compound	space group	functional	remark	result
orthorhombic Al6B	Cmcm	r2SCAN meta-GGA	-	mass density 2.80 g cm⁻³; formation energy ΔEcp relative to the most competing phases 59 meV/atom; cohesive energy (E_coh) 3.92 eV/atom; density of states at the Fermi level 0.33 per eV per atom
cubic Mn3TiTe4	P-43m	r2SCAN meta-GGA	-	mass density 4.67 g cm⁻³; formation energy ΔEcp relative to the most competing phases 125 meV/atom; cohesive energy (E_coh) 3.47 eV/atom
rhombohedral MgGaZrN3	R3m	r2SCAN meta-GGA	-	G-modulus 103 GPa; tensile modulus 259 GPa
rhombohedral Ce2Co3Al	R-3m	r2SCAN meta-GGA	-	G-modulus 28 GPa; tensile modulus 78 GPa
orthorhombic MnAlF7	C2221	r2SCAN+U	-	first-stage gravimetric F2 release capacity 8.8 %
KNdF4	Pnma	r2SCAN0	4f levels left out	calculated band gap 10.8 eV
monoclinic RuSi2O6	P21	r2SCAN meta-GGA	-	mass density 3.71 g cm⁻³; cohesive energy (E_coh) 5.98 eV/atom; density of states at the Fermi level 0.137 per eV per atom
monoclinic Ag4Cu5O10	C2/m	r2SCAN meta-GGA	-	mass density 6.62 g cm⁻³; formation energy ΔEcp relative to the most competing phases 58 meV/atom; cohesive energy (E_coh) 3.58 eV/atom; density of states at the Fermi level 0.34 per eV per atom